{"compound": "CaAg2Se2", "space_group": "P-3m1", "method": "G0W0 from r²SCAN (with r²SCAN's spin-orbit coupling added)", "computed direct bandgap E_g,dir (G0W0 with SOC) [eV]": 1.58, "computed E_g,dir − E_g (G0W0+SOC) [eV]": 0.00}